DFT results

Within GGA-PBEsol, Ta$_4$Nb$_4$SiCN$_4$ (C222) is found to have a V/N of 13 Å^3/atom.
HfSn$_2$S$_5$Se (P3m1) was studied in PBE+D3(BJ), where its electron band mass equals 0.50 m_e.
Within r2SCAN+rVV10, LuPd$_3$ (Pm$\bar{3}$m) (remark: doubtful) is found to have a mean density of states in a window of roughly ±0.2 eV centred on E$_F$ of 0.512 states/eV per atom.
Within GGA-PBE, a sheet of BiNbSe$_4$ (+1.5% uniaxial strain in its plane, at right angles to a shortest lattice vector, other dimensions held) is found to have a calculated E$_g$ of 0.0 eV.
Within GGA-PBEsol, Ga$_3$AlP$_4$ (P3m1) (-2% uniaxial strain along [0001]) is found to have a V/N of 20 Å^3/atom.
Within MACE-MPA-0 (machine-learned potential), LiCo$_4$PBi$_2$ (P4/mmm) is found to have a V/N of 19 Å^3/atom.
Experiment gives ZrS2 (C6 (CdI2 type), P-3m1) a density of 3.87 g/cm³ (298 K). Within PBE+D3(BJ), zirconium disulfide (ZrS$_2$) (P2$_1$/c) is found to have a D$_{calc}$ of 4.360 g/cm^3, an avg. NN distance r$_{NN}$ of 2.538 Å, a unit cell dimension a of 6.012 Å, a lattice constant b of 6.402 Å, a lattice parameter c of 6.220 Å and a conventional-cell β of 98.70 °.
Within GGA-PBEsol, Ce$_3$Tl (Pm$\bar{3}$m) (+3% biaxial strain in the (001) plane) is found to have a mean density of states in a window of roughly ±0.2 eV centred on E$_F$ of 3.368 states/eV per atom, a Fermi-surface average of v$_F$ of 1.152 10⁵ m/s, a spin polarisation in the vicinity of the Fermi level of 42.10 %, a highest spin magnetic moment among all atomic sites of 0.703 μ_B, an energy relative to the unstrained structure of 8.123 meV per atom and a mean in-plane stress σ$_∥$ (positive = tensile) of 1.892 GPa.
Pb$_2$Ge$_5$Si$_5$ (P3m1) (+1.6% biaxial strain in the (0001) plane, other dimensions held) was studied in MACE-MPA-0 (machine-learned potential), where its energy relative to the unstrained structure equals 5.377 meV per atom and its mean in-plane stress σ$_∥$ (positive = tensile) equals 2.094 GPa.
Within GGA-PBEsol, Tl$_6$SiGeF$_{14}$ (Cmmm) (at 6 GPa) is found to have a V/N of 15 Å^3/atom.
In3Ag5O4 (C2/m) was studied in PET-OMAD-S (machine-learned potential), where its V/N equals 19 Å^3/atom.
Within GGA-PBE, HfGeSi$_2$O$_8$ (P3m1) is found to have a directional harmonic mean hole mass ⟨1/m$_h$*⟩⁻¹ of 1.790 m_e.
Within GFN1-xTB (tight binding), WMo$_3$S$_8$ (P$\bar{6}$m2) (-0.75% uniaxial strain along [11-20]) is found to have a calculated min. direct gap of 1.065 eV.
Within SevenNet-0 (machine-learned potential), NbWV$_2$O$_8$ (Cmm2) (-1.2% biaxial strain in the (100) plane) (remark: doubtful: it relaxed to a cell whose proportions differ from the given one's by over 8%) is found to have an energy relative to the unstrained structure of 4.526 meV per atom and a mean in-plane stress σ$_∥$ (positive = tensile) of -5.333 GPa.
Within optB88-vdW, SnAsF (P3m1) is found to have a calculated E$_g$ of 0.2 eV.
Within r²SCAN, Sr$_3$Nb$_2$S$_7$ (C2/m) (at 1 GPa) is found to have a mean density of states in a window of roughly ±0.4 eV centred on E$_F$ of 0.263 states/eV per atom.